Computed values

We ran r2SCAN on ordered BeZnS0.5Te1.5 (Pmm2) and found that its V/N is 23.2 Å3/atom.